CHGNet 0.3.0 (machine-learned potential) gives ScNi7O12 (space group Im-3) a lowest optical phonon at the zone centre (negative if imaginary) of -154.2 cm⁻¹. PBEsol+SOC gives Na2Cd2GeSn (space group P-6m2) a lowest optical phonon at the zone centre (negative if imaginary) of -40.19 cm⁻¹. rVV10 predicts that C10H20N6NiO8S2 (space group #2) (at 0.5 GPa) has a lowest optical phonon at the zone centre (negative if imaginary) of 72.22 cm⁻¹. PET-OMat-S (machine-learned potential) gives InB6N4P3 (space group #44) a lowest optical phonon at the zone centre (negative if imaginary) of 103.7 cm⁻¹. CHGNet 0.3.0 (machine-learned potential) gives Cu2CoAlO4 (space group #164) a lowest optical phonon at the zone centre (negative if imaginary) of 39.24 cm⁻¹. DFT-PBEsol predicts that CrTa4NbC6 (space group #10) has a lowest optical phonon at the zone centre (negative if imaginary) of 101.6 cm⁻¹. DFT-PBEsol predicts that HgGeS (space group #31) has a lowest optical phonon at the zone centre (negative if imaginary) of 22.08 cm⁻¹. MACE-MPA-0 (machine-learned potential) gives ZnSiPBi (space group #9) a lowest optical phonon at the zone centre (negative if imaginary) of 48.90 cm⁻¹. DFT-PBEsol gives L12 TiAl3 (space group #221) (-3% uniaxial strain along [110], other dimensions held) a lowest optical phonon at the zone centre (negative if imaginary) of 269.4 cm⁻¹. rVV10 gives C14H8ClNO2 (space group #19) (at 3 GPa) a lowest optical phonon at the zone centre (negative if imaginary) of 31.14 cm⁻¹. PET-OMat-S (machine-learned potential) predicts that Sc6AlN7 (space group #139) has a lowest optical phonon at the zone centre (negative if imaginary) of -131.9 cm⁻¹. MACE-MPA-0 (machine-learned potential) gives Ba8LaYC10 (space group #75) (remark: doubtful: it relaxed to a cell whose proportions differ from the given one's by over 8%) a lowest optical phonon at the zone centre (negative if imaginary) of -124.7 cm⁻¹.